DFT-r2SCAN gives a TiC(311) slab [Fm-3m] (15.7 Å slab, cut between atomic planes 0.65 Å apart, with C outermost on one side and Ti on the other, reconstructed in a cell of 5.30 × 6.12 Å at 107°, on the side cut with C outermost, for the Ti atom 0.84 Å below the outermost atom) (remark: may depend on the slab's thickness; r2SCAN probably overstates the clean faces' magnetism) a net Bader charge of 1.58 e, a closest Ti-C contact of 2.01 Å and a site-resolved magnetic moment of 0.11 Bohr magnetons.

r2SCAN + Boltzmann transport with a constant mean free path gives Ga₃Pd₂La [P6/mmm] (at the r2SCAN equilibrium geometry) (remark: this method missed its lab check; the bands' parts of the mean Hall coefficient nearly cancel, so unequal scattering could change even its sign) an apparent carrier concentration from the magnitude of the mean Hall coefficient at 295 K of 5.28 ×10²² cm⁻³ and a μ_H/λ at 295 K (mean free path λ in nm) of 0.963 cm²/(V s).